| crystal | symmetry | system | method | remark | result |
|---|---|---|---|---|---|
| Ta4N3 | I4/mmm | Be on Ta's site, vacancy-ordered rock-salt structure, the lowest of the inequivalent sites | DFT (r2SCAN) | not checked against measurements; the ideal crystal is unstable in this method | defect formation energy of dissolved Be, chemical potentials fixed by bulk Be and bulk Ta 1.27 eV |
| Hf interstitial in a-W39Si23N38 | - | largest-void insertion with ionic relaxation, mean of the per-site values | DFT (r2SCAN) | not checked against measurements; a learned potential made the glass; the glass settled further at some sites; an estimate, as the glass settled further at some sites | E_sol (ref. bulk Hf) -2.05 eV |
| TiSi | Pnma | In on Ti's site, rich limits set by the pure elements or spontaneous vacancies, ignoring other compounds | optB86b-vdW on r2SCAN geometries | not checked against measurements | dissolution energy of In from bulk In (Ti-rich) 4.15 eV; dissolution energy of In from bulk In (Si-rich) 2.61 eV |
| Rh interstitial in a-In2O3 | - | total charge -1, E_F halfway between the band edges, sample mean over cells with the metal at each cell's lowest-energy site | DFT (r2SCAN) | not checked against measurements; a learned potential made the glass | E_sol (ref. bulk Rh) 1.85 eV; dissolution energy with respect to a free Rh atom -3.56 eV |
| interstitial Be in organosilicate glass (SiCOH) with CH2 making up a quarter of the inter-silicon bridges | - | total charge +1, E_F halfway between the band edges, sample mean over cells with the metal at each cell's lowest-energy site | r2SCAN+rVV10 on r2SCAN geometries | not checked against measurements; the glass is a bond-switching model | E_sol (ref. bulk Be) 1.94 eV; dissolution energy with respect to a free Be atom -1.94 eV |
| orthorhombic Mo2C | Pbcn, orthorhombic | sulfur trapped by the molybdenum vacancy, S in V_Mo (4 Mo, 2 C nearby), displaced host C, solution energy with vacancy formation, S from H2S, H2 released, μ_Mo = elemental Mo | RPBE on rescaled r2SCAN geometries | not checked against measurements | dissolution energy neglecting zero-point vibrations 3.06 eV; E_sol incl. r2SCAN ZPE 2.98 eV |
| hexagonal VN | P-6m2, hexagonal | Zn on the N site | DFT (r2SCAN) | not checked against measurements; a structure wasn't relaxed in its final electronic state | solution energy of Zn relative to bulk Zn and N2 9.38 eV |
| hexagonal MoC | P-6m2, hexagonal | interstitial In atom | PBEsol on r2SCAN geometries | not checked against measurements; it pushes an atom of C off its site | dissolution energy of In, referenced to bulk In 11.84 eV |
| hexagonal NbSi2 | P6_222, hexagonal | Cr on the Si site | PBEsol on r2SCAN geometries | not checked against measurements | defect formation energy of dissolved Cr, chemical potentials fixed by bulk Cr and bulk Si 2.33 eV |
| an extra Ru atom in amorphous As2Se3 | - | charge +3, Fermi level at mid-gap, mean over cells' lowest sites | PBEsol on r2SCAN geometries | not checked against measurements; a learned potential made the glass; charge or spin leaves the guest in some cells; the guest binds to a flaw of the glass in some cells | E_sol (ref. bulk Ru) 1.45 eV; dissolution energy with respect to a free Ru atom -6.32 eV |
| vitreous LaAlO3 | - | one Kr atom, deepest energy well in a single cell, centered 2.11 Å from the closest atom of the undisturbed matrix, with a closest contact of 2.89 Å between Kr and O | rev-vdW-DF2 on r2SCAN+rVV10 geometries | not checked against measurements; a learned potential made the glass; bonds of the glass change; counted from a lower form of the glass | solution energy (relative to the free gas, negative if bound) 0.97 eV |
| trigonal Nb2N | P-31m, trigonal | oxygen trapped by the nitrogen vacancy, lowest-energy V_N site, O neighbors: 6 Nb, incl. E_f(V_N), μ_O from O2(g), μ_N from pure N | PBEsol on rescaled r2SCAN geometries | not checked against measurements | dissolution energy neglecting zero-point vibrations -0.55 eV; E_sol incl. r2SCAN ZPE -0.52 eV |
| W interstitial in a-GeSe | - | charge 0 e, most stable site in each amorphous cell, cell-averaged | DD-PBE0 on r2SCAN geometries | not checked against measurements; a learned potential made the glass | dissolution energy with respect to a free W atom -6.96 eV |
| cubic Ni3Si | Pm-3m, cubic | helium trapped by the silicon vacancy, He coordinated by 12 Ni, vacancy formation energy included, He referenced to He gas and removed Si to elemental Si | DFT (r2SCAN) | not checked against measurements | dissolution energy neglecting zero-point vibrations 5.32 eV; ZPE-corrected solution energy 5.39 eV |
| Ru2Al3 | I4/mmm | Fe on Al's site, the lowest of the inequivalent sites, rich limits set by the pure elements or spontaneous vacancies, ignoring other compounds | DFT (r2SCAN) | not checked against measurements | dissolution energy of Fe from bulk Fe (Ru-rich) 0.19 eV; dissolution energy of Fe from bulk Fe (Al-rich) 1.47 eV |
| tetragonal Ta4N5 | I4/m, tetragonal | Mg on the Ta site, chemical-potential range limited by precipitation of the pure elements or by vacancies forming spontaneously, without other compounds as competing phases | RPBE on r2SCAN geometries | not checked against measurements | dissolution energy of Mg from bulk Mg (Ta-rich) 0.15 eV; dissolution energy of Mg from bulk Mg (N-rich) -1.62 eV |
| Li interstitial in a-W64B20N16 | - | largest-void insertion with ionic relaxation, mean of the per-site values | RPBE on r2SCAN geometries | not checked against measurements; a learned potential made the glass; the glass settled further at some sites | E_sol (ref. bulk Li) -0.23 eV |
| extra Co atom in amorphous phosphosilicate with eight Si per P | - | total charge +2, E_F halfway between the band edges, sample mean over cells with the metal at each cell's lowest-energy site | r2SCAN+rVV10 on r2SCAN geometries | not checked against measurements; the glass is a bond-switching model | E_sol (ref. bulk Co) 2.89 eV; dissolution energy with respect to a free Co atom -2.01 eV |
| TaC | Fm-3m | Rh on Ta's site | RPBE on r2SCAN geometries | not checked against measurements | defect formation energy of dissolved Rh, chemical potentials fixed by bulk Rh and bulk Ta 3.65 eV |
| hexagonal Zr | P6_3/mmc, hexagonal | substitutional Sb impurity | DFT (r2SCAN) | not checked against measurements | dissolution energy of Sb, referenced to bulk Sb -1.54 eV |
| vitreous InGaZnO4 | - | one Kr atom, deepest energy well in a single cell, centered 1.2 Å from the closest atom of the undisturbed matrix, with a closest contact of 2.70 Å between Kr and O | PBE0-D3(BJ) on r2SCAN+rVV10 geometries | not checked against measurements; a learned potential made the glass; bonds of the glass change | solution energy (relative to the free gas, negative if bound) 1.85 eV |
| tetragonal Al3Nb | I4/mmm, tetragonal | vanadium on the Al site, lowest-energy inequivalent site, rich limits bounded by the elemental phases or spontaneous vacancy formation, competing compounds not considered | PBEsol on r2SCAN geometries | not checked against measurements | dissolution energy of V from bulk V (Nb-rich) 0.85 eV; dissolution energy of V from bulk V (Al-rich) 1.41 eV |
| extra W atom in amorphous phosphosilicate with eight Si per P | - | charge 0 e, most stable site in each amorphous cell, cell-averaged | r2SCAN+rVV10 on r2SCAN geometries | not checked against measurements; the glass is a bond-switching model | E_sol (ref. bulk W) 2.71 eV; dissolution energy with respect to a free W atom -5.65 eV |
| cubic TiC | Fm-3m, cubic | Cd on the C site | optB86b-vdW on r2SCAN geometries | not checked against measurements | solution energy of Cd relative to bulk Cd and diamond 5.51 eV |